Simulation summary

formula  system  functional  remark  result
amorphous In-Ga-Zn oxide (In:Ga:Zn = 2:1:2)  O atom (bonded to 2 In and 1 Ga; 2.69 Å from the defect) at interstitial H (charge -1; as H on metal; nearest metals Ga at 1.6 Å, Ga at 2.1 Å, Zn at 2.9 Å, Ga at 3.2 Å and Ga at 3.2 Å)  LAK on r2SCAN geometries  such values missed their lab check; a learned potential made the glass; usually not the lowest form at this charge  NQCC C_Q for ¹⁷O 5.29 MHz
Ru(0001) with one hcp-bound O atom per four top-layer Ru atoms (2×2 periodicity)  C atom (in C4H10Ga; bonded to 3 H and C; one of 2 alike) of reacted GaEt3 (split into C4H10Ga (on Ru) and C2H5 (on Ru)), adsorbed at an areal density of 0.99/nm²  r2SCAN ΔSCF on r2SCAN+rVV10 geometries  its lab check passed, but had no case like this; other products may be lower  C 1s binding energy (referenced to the Fermi level, calibrated to one measured line) 284.10 eV
isolated neutral Cr–Br atom pair  lowest potential curve found, separated-atom asymptote set to zero  scalar-relativistic LDA  not checked against measurements  interatomic potential at 0.25 Å 8836.2 eV; interatomic potential at 0.3 Å 5780.3 eV; interatomic potential at 0.35 Å 3989.5 eV; interatomic potential at 0.4 Å 2709.8 eV; interatomic potential at 0.45 Å 1895.3 eV; interatomic potential at 0.5 Å 1370.2 eV
amorphous GeSe2 with one added Mo atom  charge +2, Fermi level at the gap centre, ⟨lowest-energy site⟩ averaged over the simulation cells  DD-PBE0 on r2SCAN geometries  not checked against measurements; a learned potential made the glass; the guest binds to a flaw of the glass in some cells; the glass settled further in some cells  formation energy with μ_Mo set to the energy of an isolated Mo atom -4.54 eV
gaseous SiF(OMe)  name: fluoro(methoxo)silicon  PBE0-D3(BJ)//ωB97X-D3(BJ)  not checked against measurements  vertical IE 10.02 eV; adiabatic IP 9.38 eV
otherwise clean Ge(001)-2×1  reaction PH2* → PH* + H* (decomposition of an adsorbed fragment; the group's H moves to a surface Ge atom that is two bonds from its site, and its P atom bonds to a surface Ge atom that is two bonds from its site) at the two atoms of one dimer (Ge-PH2 and Ge-H), 2.56 nm² cell  transition-state theory on HSE06-D3(BJ)//r2SCAN+rVV10  r2SCAN+rVV10 missed its lab check on barriers; a bare dimer is flat rather than buckled in some state; a spin crossing wasn't calculated  log k (base 10, s⁻¹), 300 °C 1.2; log k (base 10, s⁻¹), 400 °C 2.9; log k (base 10, s⁻¹), 500 °C 4.2
a-InGaZnO4 obtained at a quenching rate of 3 K ps⁻¹  O atom (neighbours Ga at 1.85 Å (which has 4 O), Ga at 2.04 Å (5 O), Ga at 2.19 Å (5 O), In at 2.19 Å (7 O)), non-defective cell, melt-quench realization 7  r²SCAN  not checked against measurements; a learned potential made the glass  O 1s XPS binding energy shift (initial-state approximation) referenced to the mean of all O sites in the defect-free film -0.24 eV
the reaction NbCl4* → NbCl3* + Cl* on Si-terminated NbSi2(10-12)  -  harmonic transition-state theory on RPBE//rev-vdW-DF2  the surface itself rearranges; the saddle is mainly another motion than the bond's breaking  log10 of the site-normalized backward rate constant in s⁻¹ at unit coverages, 300 °C 5.6